GLLB-SC run on Mo4SeTe7 [Pm] (remark: doubtful) finished: electron effective mass = 0.54 m_e